## ordered Ge$_{0.5}$Si$_{0.5}$ in #62
vdW-DF3-opt2 results
net moment: 0.00 μB/atom

## intermetallic HfZr$_3$Fe$_6$Al$_2$ in #8
r2SCAN results
largest atomic moment: 2.62 μB
magnetisation: 0.66 T
size of the spin polarisation at Fermi level: 9 %
lead of parallel spins over the best other order: 22 meV per magnetic atom

## InGaTeO$_6$ in #150, (21$\bar{3}$1)-oriented surface
r2SCAN results
remark: may be polar
surface energy: 1.63 J/m2

## 6H-SiC in #186, (20$\bar{2}$1)-oriented surface
r2SCAN+rVV10 results
remark: may be polar
surface energy: 3.80 J/m2
experiment: SiC (hexagonal, P63mc): mean surface energy = 3 J/m²